AlN, O in an interstitial position, charge -1, spin 1/2, about Cs symmetry, nucleus: Al with 4 N at 1.91 to 1.96 Å and 1 O at 1.95 Å, 1.91 Å from the atom with the most spin, mean of 2 alike
functional: r2SCAN on HSE06 geometries
remark: this charge is never the stable one
quadrupole coupling eQVzz/h of ²⁷Al: -5.33 MHz
net spin on the atom (in its Voronoi cell): -0.002 electrons

sapphire (Al₂O₃), Mg atom occupying an Al lattice site, charge 0, spin 1/2, about C1 symmetry, nucleus: Al with 6 O at 1.83 to 1.98 Å, 1.87 Å from the atom with the most spin
functional: DD-PBE0 on HSE06 geometries
quadrupole coupling eQVzz/h of ²⁷Al: -2.49 MHz
net spin on the atom (in its Voronoi cell): -0.009 electrons